Simulation summary

Crystal & Space group & Case & Method & Remark & Result \\
\hline
Cu & Fm-3m & Zn on Cu's site at the coherent twin boundary on (111) & DFT (r2SCAN) & not checked against measurements & ΔE$_{seg}$ (site adjacent to the fault plane, nearest position, negative = segregation favored) -0.023 eV \\
Rh (metallic rhodium) & Fm-3m, #225 & substitutional W solute on the Rh site at a coherent (111) twin boundary & DFT (r2SCAN) & not checked against measurements & ΔE$_{seg}$ (site adjacent to the fault plane, nearest position, negative = segregation favored) -0.059 eV; segregation energy at the lowest-energy site near the fault (negative = bound) -0.106 eV \\
Au & Fm-3m & Cd on Au's site at the top of the slip by 1/6[11-2] on (111) & DFT (r2SCAN) & not checked against measurements & ΔE$_{seg}$ (site adjacent to the fault plane, nearest position, negative = segregation favored) -0.022 eV; change in fault energy per 1% of sites, estimated for a dilute random solid solution -0.9 mJ/m² \\
Ru & Fm-3m & Nb on Ru's site at the coherent twin boundary on (111) & DFT (r2SCAN) & not checked against measurements & ΔE$_{seg}$ (site adjacent to the fault plane, nearest position, negative = segregation favored) 0.064 eV; segregation energy at the lowest-energy site near the fault (negative = bound) -0.064 eV \\
ZnTe & F-43m & interstitial Li at the intrinsic stacking fault on (111), charge +1 & HSE06 on r2SCAN geometries & not checked against measurements & minimum segregation energy over sites in the planar fault, for the side of the polar fault on which the defect has the lower energy, negative if bound to the fault -0.032 eV \\
Ge (germanium) & P6$_3$/mmc, #194 & S-on-Ge substitutional defect at the (0001)-plane I3 (T2) SF, defect charge of 0 & HSE06 on r2SCAN geometries (VASP) & not checked against measurements; a lower structure may be missing & ΔE$_{seg}$ (site adjacent to the fault plane, nearest position, negative = segregation favored) -0.110 eV \\
SiC (carborundum) & F-43m, #216 & N_C at the ISF on the (111) plane, defect charge of +1 & HSE06 on r2SCAN geometries (VASP) & not checked against measurements; uncertain by about 0.01 eV from the potential step across the fault & dopant segregation energy at the site closest to the fault plane, taken from the side of the polar fault with the lower dopant energy, negative values meaning segregation is favored 0.177 eV; dopant segregation energy at the most favorable site near the fault, taken from the side of the polar fault with the lower dopant energy, negative values meaning segregation is favored -0.002 eV \\
Si (elemental silicon) & Fd-3m, #227 & substitutional In solute on the Si site at a coherent (111) twin boundary, defect charge of -1 & PBEsol on rescaled r2SCAN geometries (VASP) & not checked against measurements & ΔE$_{seg}$ (site adjacent to the fault plane, nearest position, negative = segregation favored) -0.065 eV \\
Al (aluminium) & Fm-3m, #225 & Cu_Al at the ISF on the (111) plane & RPBE on rescaled r2SCAN geometries (VASP) & not checked against measurements & ΔE$_{seg}$ (site adjacent to the fault plane, nearest position, negative = segregation favored) 0.041 eV; segregation energy at the lowest-energy site near the fault (negative = bound) -0.022 eV \\
Nb (niobium metal) & Im-3m, #229 & As substituting for Nb at the unstable stacking fault for 1/2[1-11] slip on (110) & PBEsol on r2SCAN geometries & not checked against measurements & ΔE$_{seg}$ (site adjacent to the fault plane, nearest position, negative = segregation favored) -0.277 eV \\
O_Si defect 0.6 Å beneath the Co/Si-terminated (100) surface of CoSi & - & O displaced from the lattice site after relaxation & rev-vdW-DF2 & this method missed its lab check on pure metals & seg. energy (ref. like site at depth 4.4 Å, negative favors this site) -1.99 eV \\
InAs & F-43m & C on In's site at the intrinsic stacking fault on (111), charge +1 & PBEsol on rescaled r2SCAN geometries (VASP) & not checked against measurements; uncertain by about 0.005 eV from the potential step across the fault & dopant segregation energy at the site closest to the fault plane, taken from the side of the polar fault with the lower dopant energy, negative values meaning segregation is favored 0.007 eV; dopant segregation energy at the most favorable site near the fault, taken from the side of the polar fault with the lower dopant energy, negative values meaning segregation is favored -0.030 eV \\